Computed values

Q: What does r2SCAN give for Os on Hf's site in monoclinic HfO2 (P21/c) (net spin 2 μB at charge 0 and 1 μB at charge -1) (remark: such energies were too low in their lab check)?
A: The vertical emission energy if radiative (electron capture at charge 0) is 0.95 eV and the vertical photoionization energy (electron release from charge -1) is 2.50 eV.

Task: estimate the r2SCAN result for a Hg-on-Si substitution in β-silicon nitride (P63/m) (net magnetization 2 μB (q = 0), 1 μB (q = -1)) (remark: such energies were too low in their lab check).
Answer: vertical emission energy if radiative (electron capture at charge 0) 4.05 eV and vertical photoionization energy (hole release from charge 0) 0.94 eV

Q: What does r2SCAN give for the Al–vacancy pair in c-silicon (net magnetization 1 μB (q = 0), 2 μB (q = -1)) (remark: the spin is unsure; such energies were too low in their lab check)?
A: The vertical emission energy if radiative (electron capture at charge 0) is 0.45 eV, the vertical photoionization energy (electron release from charge -1) is 0.49 eV, the vertical emission energy if radiative (hole capture at charge -1) is 0.28 eV and the vertical photoionization energy (hole release from charge 0) is 0.32 eV.